First-principles data

cubic V6AuAs (Pm-3) by r²SCAN => average Bader charge of V 0.59 e, average Bader charge of Au -2.03 e, average Bader charge of As -1.51 e
Cs3Cr2Cl9 (P63/mmc) by r²SCAN+U+rVV10 => CBM effective mass 7.50 m_e
Rb2TlBiO4 (I-4) by r²SCAN shifted to the HSE06 gap => long-wavelength index of refraction 2.14, electronic dielectric constant 4.58, refractive index at 589 nm 2.62, optical anisotropy Δn in the long-wavelength limit 0.115, birefringence at 589 nm 0.130, photon energy at which the direct absorption coefficient reaches 1 μm⁻¹ 2.37 eV
monoclinic Zr2ON2 (Cc) by r²SCAN => NN Zr–N separation 2.04 Å, NN Zr–O separation 2.07 Å
orthorhombic Gd2Pt (Pnma) by r²SCAN => Gd spin moment magnitude (with SOC) 7.15 μB, total ms (with SOC) 15.20 μB per formula unit
tetragonal Sr2Cu3As4 (P-4m2) by r²SCAN => electron occupation of the 3d subshell per copper atom 9.7, EF-referenced center of mass of the occupied Cu 3d partial DOS -3.29 eV, electron occupation of the 4s subshell per arsenic atom 1.7, EF-referenced center of mass of the occupied As 4s partial DOS -11.32 eV, electron occupation of the 4p subshell per arsenic atom 4.1, EF-referenced center of mass of the occupied As 4p partial DOS -3.38 eV
trigonal KPrCr2O8 (P-3m1) by r²SCAN (remark: 4f levels left out) => E above hull 22 meV atom⁻¹, volumetric mass density 3.07 g/cc
AuIn (P63/mmc) by r²SCAN => minimum Au–Au interatomic distance 2.82 Å, NN Au–In separation 2.84 Å
rhombohedral K3MgIn3Cl8 (R-3m) by r²SCAN+rVV10 shifted to the HSE06 gap => refractive index at 589 nm (E ⊥ c) 1.83, n (E ∥ c, λ = 589 nm) 1.86
Ba2AgNpSe5 (Cmc21) by r²SCAN+rVV10 => average Bader charge of Ag 0.23 e, average Bader charge of Ba 1.44 e, average Bader charge of Np 1.85 e, average Bader charge of Se -0.99 e
orthorhombic Zr3NiCu2 (Cmmm) by r²SCAN => plasma energy ħω_p 3.36 eV, Fermi-surface rms average of vF 2.96 ×10⁵ m/s, interconnect figure of merit ρλ 14.7 ×10⁻¹⁶ Ω m², minimum plasma energy ħω_p 3.04 eV, Drude plasma energy (maximum over directions) 3.51 eV, product of bulk resistivity and mean free path (ρ0λ) along the optimal axis 12.3 ×10⁻¹⁶ Ω m²
cubic Mo3PtN (Pm-3m) by r²SCAN => interband contribution to ε2 at 3 eV 13, interband contribution to ε2 at 5 eV 11
monoclinic SrCaYRuO6 (Pc) by r²SCAN => C46 7.0 GPa
La2YCoSn (P4/mmm) by r²SCAN => C11 107 GPa, C12 32.6 GPa, C13 34.6 GPa, C33 103 GPa, C44 40.1 GPa, C66 30.9 GPa
monoclinic K5LiBr6 (C2/m) by r²SCAN+rVV10 => electron DOS effective mass 0.38 m_e, effective DOS Nc (T = 300 K) 6e+18 per cm³, energy separation to the next conduction band 1.76 eV, effective hole mass 3.2 m_e, hole density-of-states effective mass 4.2 m_e, Nv at 300 K 2.1e+20 per cm³
Na3Ac3US8 (R-3m) by r²SCAN+rVV10 => magnetic moment per atom 0.1 Bohr magnetons per atom